Sn₂Te₃ (R3̄m) by r2SCAN+rVV10 → bulk modulus 34 GPa
Ce₆B₂C₃Br₃ (P2/m) by DFT-r2SCAN → nearest neighbours (B–C) 1.52 Å, nearest neighbours (Ce–C) 2.39 Å, nearest neighbours (Ce–Br) 3.19 Å
FeNi9Ge2 (P4/mmm) by DFT-r2SCAN → electrons per atom (filled shells, Fe 3d) 6.5, band centre from the Fermi level (filled shells, Fe 3d) -3.80 eV, electrons per atom (filled shells, Ni 3d) 8.8, band centre from the Fermi level (filled shells, Ni 3d) -2.20 eV, electrons per atom (filled shells, Ge 4s) 1.5, band centre from the Fermi level (filled shells, Ge 4s) -9.86 eV
Ba₂AlZrS₅ (Cmc2₁) by r2SCAN+rVV10 → nearest neighbours (Al–S) 2.19 Å, nearest neighbours (Zr–S) 2.48 Å, nearest neighbours (Ba–S) 3.10 Å
MnAu₆ (P4/mmm) by DFT-r2SCAN → log moment slope with log volume 0.23, hydrostatic bulk modulus 126 GPa
Rb₄TlNi₃F₁₂ (Im3̄m) by r2SCAN+U → mean Bader charge (Rb) 0.90 e, mean Bader charge (Tl) 1.39 e, mean Bader charge (Ni) 1.49 e, mean Bader charge (F) -0.79 e
Rb₂LiMnBr₅ (Cmc2₁) by r2SCAN+U+rVV10 → volume 30.8 Å³ per atom
Ca₂RhPd (P4/mmm) by DFT-r2SCAN → mean Bader charge (Ca) 1.29 e, mean Bader charge (Rh) -1.37 e, mean Bader charge (Pd) -1.22 e